First-principles data

[DFT (r2SCAN)] tetragonal W₅Si₃ (1 1 0) surface, terminated by half a layer of Si, with 2 W beneath: outward relaxation of surface Si atoms relative to the slab center = -0.01 angstrom
[DFT (r2SCAN)] HfO2 (Pca21), La on Hf's site next to Y on Hf's site: binding energy of the complex for La_Hf (q = 0) + Y_Hf (q = 0) ⇌ (La_Hf-Y_Hf) (q = 0) (energy cost of separating the pair) = 0.26 eV, binding energy of the complex for La_Hf (q = -1) + Y_Hf (q = -1) ⇌ (La_Hf-Y_Hf) (q = -2) (energy cost of separating the pair) = -0.12 eV
[r²SCAN with HSE06 band edges] orthorhombic AgCu₂PS₄ (Pmn2₁, No. 31), hydrogen interstitial (Hᵢ): zero-phonon line energy E_ZPL for capture of a hole by the defect with charge 0 = 1.44 eV, relaxation energy for hole capture in charge state 0 = 0.49 eV, average phonon energy for hole capture in charge state 0 = 23 meV, lower bound on the Huang–Rhys factor S for hole capture in charge state 0 = 21.5, classical energy barrier for hole capture by multiphonon emission at charge 0 = 0.46 eV, luminescence peak if a centre of charge 0 captures a hole radiatively = 0.95 eV
[r²SCAN with HSE06 band edges] double perovskite Ba₂InNbO₆, barium vacancy (V_Ba) (remark: further charges may be stable): zero-phonon line for electron capture in charge state -1 = 4.40 eV, relaxation energy for electron capture in charge state -1 = 1.14 eV, average phonon energy for electron capture in charge state -1 = 50 meV, lower bound to the Huang-Rhys S factor for electron capture at a centre in charge state -1 = 23.1, classical barrier for nonradiative electron capture in the -1 charge state = 2.32 eV, E_em (radiative e⁻ capture, initial charge -1) = 3.25 eV
[DFT (r2SCAN)] trigonal Sc₂ZrN₃ (P3̄m1, No. 164), neutral nitrogen vacancy (V_N), N-rich growth, Wyckoff site 1b at x = 0, y = 0, z = 0.5: defect formation energy = 4.20 eV
[hybrid DFT (HSE06)] MgTe0.5Se0.5 (P63mc), random alloy: calculated band gap including spin-orbit coupling = 2.91 eV, calculated E_g bowing factor = 1.80 eV, bowing parameter with spin-orbit coupling = 1.74 eV
[PBE0] MgO, substitutional sodium impurity at the magnesium site paired with a substitutional aluminum impurity at the magnesium site (Na_Mg–Al_Mg): binding energy of the complex for Al_Mg (q = +1) + Na_Mg (q = -1) ⇌ (Al_Mg-Na_Mg) (q = 0) (energy cost of separating the pair) = 0.41 eV
[r²SCAN+rVV10] triclinic C₉H₁₁Cd₂NO₁₃ (1 0 0) surface (P1̄, No. 2), terminated by H (out of H₂O₂), with half a layer of H, HO₂ (out of H₂O₂) and 2 O beneath: outward relaxation of surface H atoms relative to the slab center = 0.08 angstrom
[DFT (r2SCAN)] CaZnF4 (I41/a), (112) surface, ending in F over 2 F, from the bulk band edges: ionisation energy = 9.15 eV
[r²SCAN with HSE06 band edges] diamond (C), palladium substitutional (Pd_C): (-/2-) double acceptor level above the valence band = 4.97 eV, (-/2-) double acceptor level below the conduction band = 0.34 eV
[hybrid DFT (HSE06)] tetragonal BaLa₂ZnO₅ (1 0 2) surface (I4/mcm, No. 140), La-terminated, with O beneath, from the bulk band edges: electron affinity χ = 0.09 eV
[r²SCAN with HSE06 band edges] tetragonal ZnP₄ (P4₁2₁2, No. 92), substitutional silicon impurity at the phosphorus site (Si_P), 8b (0.07 0.68 0.8), allowed μ_i giving the lowest defect E_form: formation energy E_f of the defect with charge 0 for a Fermi level at the top of the valence band = 1.56 eV, formation energy E_f of the defect with charge -1 for a Fermi level at the top of the valence band = 1.57 eV
[r²SCAN with HSE06 band edges] reidite (ZrSiO4) (I41/a), Ce on Zr's site, in the growth that favours it most: formation energy ΔE_f with the Fermi level at the center of the bandgap = 0.74 eV
[r²SCAN with HSE06 band edges] GaAl2N3 (Cc), Fe on Ga's site: zero-phonon line energy E_ZPL for capture of a hole by the defect with charge -1 = 3.61 eV, relaxation energy for hole capture in charge state -1 = 0.53 eV, average phonon energy for hole capture in charge state -1 = 83 meV, lower bound on the Huang–Rhys factor S for hole capture in charge state -1 = 6.4, classical energy barrier for hole capture by multiphonon emission at charge -1 = 4.41 eV, luminescence peak if a centre of charge -1 captures a hole radiatively = 3.07 eV
[r²SCAN with HSE06 band edges] Al4C2SeS (I-4), Mg on Al's site: FWHM at 300 K of the luminescence from electron capture by a centre of charge 0 = 0.34 eV
[hybrid DFT (HSE06)] tetragonal BaGd₂PdO₅ (1 0 0) surface (P4/mbm, No. 127), Gd-terminated, with 2 O beneath, from the bulk band edges: electron affinity χ = 0.70 eV
[r²SCAN with HSE06 band edges] alpha-PbO2-type TiO₂, substitutional carbon impurity at the oxygen site (C_O) (remark: further charges may be stable): zero-phonon line energy E_ZPL for capture of a hole by the defect with charge -2 = 2.66 eV, relaxation energy for hole capture in charge state -2 = 0.78 eV, average phonon energy for hole capture in charge state -2 = 62 meV, lower bound on the Huang–Rhys factor S for hole capture in charge state -2 = 12.6, classical energy barrier for hole capture by multiphonon emission at charge -2 = 1.13 eV, luminescence peak if a centre of charge -2 captures a hole radiatively = 1.88 eV
[hybrid DFT (HSE06)] orthorhombic perovskite SrZrO₃ (Pnma, No. 62), strontium vacancy (V_Sr) (remark: further charges may be stable): (2+/2-) transition level above the valence band = 0.87 eV, (2+/2-) transition level below the conduction band = 4.44 eV
[r²SCAN with HSE06 band edges] monoclinic Ba₂CaUO₆ (C2/m, No. 12), uranium vacancy (V_U) (remark: further charges may be stable): (4+/3+) transition level above the valence band = 0.17 eV, (4+/3+) transition level below the conduction band = 3.94 eV, (3+/2+) triple donor level above the valence band = 1.01 eV, (3+/2+) triple donor level below the conduction band = 3.10 eV, (2+/0) transition level above the valence band = 2.01 eV, (2+/0) transition level below the conduction band = 2.10 eV
[DFT (r2SCAN)] monoclinic KOH (1 0 0) surface (P2₁/c, No. 14), H-terminated, with O beneath: outward relaxation of surface H atoms relative to the slab center = 0.13 angstrom
[hybrid DFT (HSE06)] orthorhombic ScAsS₃ (1 0 3) surface (Pnma, No. 62), S-terminated, with As, S, 2 S, S, ScS and ScAs beneath, from the bulk band edges: electron affinity χ = 4.57 eV
[r²SCAN+rVV10 with HSE06 band edges] CdZnSe2 (I-42d), Se on Zn's site: FWHM at 300 K of the luminescence from electron capture by a centre of charge +1 = 0.41 eV
[DFT (r2SCAN)] cubic Bi₂(CO₃)₃ (I2₁3, No. 199), carbon–oxygen anti-site defect pair, charge: 0 (remark: ends as another defect, in which an exchanged atom lies far from the site that it was given): energy required to interchange two atoms on nearby lattice sites = 9.45 eV
[r²SCAN+rVV10] Bi3ScS6 (R-3), (21-34) surface, ending in Bi2S3 over S, from the bulk band edges: electron affinity χ = 3.75 eV
[DFT (r2SCAN)] tetragonal Bi₂Cu₂O₂TeS (1 0 2) surface (P4mm, No. 99), Cu-terminated, with O and S beneath, from the bulk band edges: electron affinity χ = 4.04 eV
[DFT (r2SCAN)] tetragonal ZrTiAs (1 0 3) surface (I4/mmm, No. 139), Ti-terminated, with As beneath: E_vac − E_F = 3.70 eV
[r²SCAN with HSE06 band edges] Zn8Se7S (F-43m), F on S's site: (+/-) transition level above the valence band = 2.00 eV, (+/-) transition level below the conduction band = 0.47 eV
[DFT (r2SCAN)] hexagonal LuCuIn (101̄0) surface (P6̄2m, No. 189), terminated by half a layer of LuCuIn, with In beneath: outward relaxation of surface Cu atoms relative to the slab center = -0.18 angstrom, outward relaxation of surface Lu atoms relative to the slab center = -0.29 angstrom, outward relaxation of surface In atoms relative to the slab center = 0.16 angstrom
[hybrid DFT (HSE06)] θ-Al₂O₃ (C2/m, No. 12), substitutional nitrogen impurity at the oxygen site paired with a substitutional hafnium impurity at the aluminum site (N_O–Hf_Al) (remark: shallow levels aren't counted): lowest stable charge state q_min = -2 e
[hybrid DFT (HSE06)] tetragonal Rb₂Cu₂TiS₄ (1 0 1) surface (P4₂/mcm, No. 132), S-terminated, with S beneath, from the bulk band edges: ionisation energy = 5.22 eV
[r²SCAN+rVV10] monoclinic CdZnTeSe (0 1 0) surface (Cc, No. 9), ZnSe-terminated, with CdTe beneath: outward relaxation of surface Zn atoms relative to the slab center = -0.59 angstrom, outward relaxation of surface Se atoms relative to the slab center = 0.13 angstrom
[r²SCAN+rVV10 with HSE06 band edges] tetragonal AgHg₂AlTe₄ (I4̄2m, No. 121), aluminum-on-mercury antisite defect (Al_Hg), growth conditions most conducive to defect formation: formation energy ΔE_f with the Fermi level at the center of the bandgap = 0.13 eV